YRhAl₄Ge₂ in R-3m, no. 166, neutral rhodium-on-germanium antisite defect, 32-atom supercell
functional: GGA-PBEsol
DOS near EF (about ±0.4 eV): 0.320 states/eV per atom

ZrAgZnSn in Pmmm, no. 47, germanium replacing tin, 1/8 substitution
functional: HSE
DOS near EF (about ±0.4 eV): 0.288 states/eV per atom

Ba₅La₃S₈ in R-3m, no. 166, cesium replacing barium (site 2 of 3), 1/10 substitution
functional: GGA-PBEsol
ΔE_sub: 2.0 eV

CoNi₃Cu₃ in R3m, no. 160, (11-20) facet, 6.2 Å thick film
functional: GGA-PBEsol
DOS near EF (about ±0.2 eV): 1.097 states/eV per atom
spin polarisation of the electronic states near the Fermi level: -67.89 %
maximum local spin moment: 1.888 μB

NiRe2O8 in P-3m1
functional: rVV10
V/N: 16 A^3/atom

Ca2ScPt7P3 in I-4m2, neutral P vacancy (4-fold site), 26-atom cell, from the pure elements
functional: optB86b-vdW
remark: doubtful: it includes the strain energy of another functional's geometry
formation energy: 3.0 eV

RbLi₂AcBi₂ in P-3m1, no. 164, (11-20) facet, 4.9 Å thick film
functional: HSE
electron affinity: 2.3 eV

ordered Ba₀.₂Sr₀.₈O in C2/m, no. 12
functional: rigid-ion Morse (force field)
G_Hill: 38.19 GPa
VRH Young's modulus: 97.12 GPa
polycrystalline Poisson's ratio ν (Hill average): 0.271
polycrystalline longitudinal elastic wave velocity vl: 4.786 km s⁻¹
transverse wave speed cT in a polycrystalline solid: 2.681 km s⁻¹
θD from elastic constants: 340.6 K

Au₃In₂Sb in C2/m, no. 12, neutral antimony vacancy, relative to the pure elements, supercell of 36 atoms
functional: r²SCAN
remark: doubtful
formation energy: 0.8 eV

GaAlAsSb in P-4m2, no. 115, neutral copper interstitial, relative to the pure elements, supercell of 32 atoms
functional: PET-OMat-S (machine-learned potential)
formation energy: 1.2 eV

Pt₅Pd₂Zn in C2/m, no. 12, neutral platinum vacancy (next to 4 Pd, 6 Pt and 2 Zn), relative to the pure elements, supercell of 32 atoms
functional: TM
remark: doubtful: it includes the strain energy of another functional's geometry
formation energy: 2.1 eV

Ga₅NP₂As₂ in Imm2, no. 44, neutral phosphorus vacancy, 30-atom supercell
functional: HSE
computed largest gap near EF: 0.490 eV
computed energy separation between the highest filled and lowest empty states: 0.000 eV